Calculated properties

Pca2₁ HfO2 with 6.25% Si on the cation sites, (001) film at -1% biaxial strain, one quasi-random Hf30Si2O64 cell
functional: LDA
remark: not checked against measurements
lattice constant a: 5.155 Å
lattice constant b: 4.899 Å
lattice constant c: 5.003 Å

gaseous Ru(allyl)2(CO)2, name: bis(allyl)dicarbonylruthenium
functional: binary-encounter-Bethe (BEB) theory on Hartree-Fock orbitals with an ωB97M-V threshold
remark: not checked against measurements; Hartree-Fock's electronic state may differ from DFT's
total electron-impact ionization cross section at 70 eV: 24.3 Å²
total electron-impact ionization cross section at 100 eV: 24.1 Å²
total electron-impact ionization cross section at 200 eV: 19.7 Å²
total electron-impact ionization cross section at 500 eV: 11.8 Å²
total electron-impact ionization cross section at 1000 eV: 7.24 Å²